Calculated properties

crystal & space group & theory & dNN(Zr–Zr) [Å] & dNN(Sc–Sc) [Å] \\
\hline
Zr3Sc2 & #166 & r2SCAN meta-GGA & 3.16 & 3.22 \\